Calculated properties

compound; system; functional; remark; infrared band strength per cell for out-of-plane polarisation [km/mol]
(101) surface of α-cristobalite SiO2 with 4.9 Q³ silanols/nm²; "band of the Si-O stretch of OH bonded to Si (mixed with the motion of the slab's own bonds; bend of OH bonded to Si; the higher in wavenumber of 2 such; 2 modes per cell) at the reacting site before the step O-MoCl4* + N2H4 → O-MoCl3(NHNH2)* + HCl (earlier: MoCl5 binds at O-H and loses Cl as HCl), 1.6 nm² cell"; PBEsol; not checked against measurements; 130